Computed values

crystal; case; theory; remark; quadrupole coupling C_Q of ¹⁷O [MHz]
amorphous In-Zn oxide (In:Zn = 1:5); O atom (bonded to 4 Zn at 1.86 to 2.05 Å), defect-free, quenched sample 2; LAK on r²SCAN geometries; "such values missed their lab check; a learned potential made the glass"; -2.57
amorphous In-Zn-O with In:Zn = 5:1; O atom (bonded to 3 In and 1 Zn at 2.14 to 2.22 Å), defect-free, quenched sample 2; HSE06 on r²SCAN geometries; "such values missed their lab check; a learned potential made the glass"; 1.97